First-principles data

Q: What does r²SCAN give for the (010) surface of In3Ga2P4As in Imm2 (8.1 Å film) (remark: doubtful: it includes the strain energy of another functional's geometry)?
A: The specific surface energy is 0.73 J m-2.

Q: What does GGA-PBE give for the (11-20) surface of Ca2NI in R-3m (7.5 Å film) (remark: doubtful: it includes the strain energy of another functional's geometry)?
A: The specific surface energy is 0.49 J m-2.

Q: What does r²SCAN give for the (110) face of Al$_2$Ru in I4/mmm (slab thickness = 13.4 Å)?
A: The specific surface energy is 1.94 J m-2.

Task: estimate the GGA-PBE result for the (010) face of Al$_3$CoNi$_2$ in Cmmm (slab thickness = 12.3 Å).
Answer: specific surface energy 1.59 J m-2

Q: What does GGA-PBEsol give for the (100) face of AuGe$_4$K$_3$ in Pmmn (slab thickness = 13.1 Å)?
A: The specific surface energy is 0.33 J m-2.

Q: What does EAM (force field) give for the (001) surface of Ta in Im-3m (21.3 Å film)?
A: The specific surface energy is 2.03 J m-2.
When Ta (bcc, Im-3m) is measured, the mean surface energy is 2.8 J/m².

Task: estimate the PET-OMat-S (machine-learned potential) result for the (001) face of B$_4$Fe$_2$Mo in Immm (slab thickness = 6.3 Å).
Answer: specific surface energy 2.40 J m-2

Task: estimate the DFT-LDA result for the (010) face of GeSnTe$_2$ in Cm (slab thickness = 4.3 Å).
Answer: specific surface energy 0.34 J m-2

Q: What does PET-OMat-S (machine-learned potential) give for the (010) face of GeO$_4$Si in P2$_1$2$_1$2 (slab thickness = 9.4 Å)?
A: The specific surface energy is 0.99 J m-2.

Q: What does GGA-PBE give for the (101) face of dizirconium silicide in I4/mcm (slab thickness = 4.1 Å) (remark: doubtful: it includes the strain energy of another functional's geometry)?
A: The specific surface energy is 1.93 J m-2.

Task: estimate the GGA-PBEsol result for the (110) surface of K2RbCl3 in I4/mmm (6.3 Å film).
Answer: specific surface energy 0.12 J m-2

Task: estimate the r²SCAN result for the (11-20) face of wurtzite aluminum arsenide (slab thickness = 16.0 Å) (remark: doubtful: it includes the strain energy of another functional's geometry).
Answer: specific surface energy 0.79 J m-2